First-principles data

At the GFN1-xTB (tight binding) level, Si3C5 (P-43m) shows a K_0 of 252 GPa.
At the PET-OMAD-S (machine-learned potential) level, ZnMgSe2 (#156) shows a K_0 of 53 GPa.